Nb2Ga2GeSi [Pm, No. 6] by r2SCAN meta-GGA => density ρ 7.44 g/cc, formation energy ΔEcp relative to the most competing phases 6 meV/atom, atomization energy per atom 4.94 eV per atom, DOS(EF) 0.22 per eV per atom
NaCuU2V2O12 [P21, No. 4] by r2SCANh => computed smallest direct band-gap energy Eg,dir 2.28 eV, density ρ 4.69 g/cc
LuIn3O6 [R3, No. 146] by r2SCAN meta-GGA => heat of formation -2.31 eV per atom
Hg26BeS27 [F-43m, No. 216] by HSEsol => cell volume per atom 24.5 Å³/atom
RbGa4O(OH)3F8 [P1], (100) surface by r2SCAN meta-GGA => surface formation energy 0.45 J m-2
BaPt63 [Fm-3m] by r2SCAN meta-GGA => computed electronic band gap 0.00 eV
Rb2Ge2SiO7 [Cc, No. 9] by r2SCAN+rVV10 => bulk modulus K 55 GPa
LiGeVO4 [Imma, No. 74] by r2SCAN+U => max. atomic moment 1.48 Bohr magnetons, saturation magnetisation μ_0M_s 0.00 T, energy gain of the FM state over the most stable alternative spin configuration -81 meV per magnetic atom
Th4Ge3Bi [R-3m, No. 166], (01-18) surface plane by r2SCAN+rVV10 => electron work function 3.69 eV
Mg4HfTi3N8 [R-3m, No. 166] by r2SCAN+rVV10 => bulk modulus K 214 GPa
Ti4GaGe3Sb3Te [P-4m2, No. 115] by r2SCAN meta-GGA => net magnetization 0.00 Bohr magnetons per atom
LiRh2O4 [P2/m, No. 10] by r2SCAN meta-GGA => shear modulus 43 GPa, Young's modulus of elasticity 111 GPa
Sc2Ru4SnTe [P4/mmm] by r2SCAN meta-GGA => net magnetization 0.00 Bohr magnetons per atom
MgZn2BeTe4 [I-42m, No. 121] by r2SCAN+rVV10 => heat of formation -0.62 eV per atom
MnGaGe [P4/nmm, No. 129] by r2SCAN meta-GGA => cell volume per atom 16.2 Å³/atom
BaGe6 [R-3m, No. 166] by r2SCAN+rVV10 => bulk modulus K 59 GPa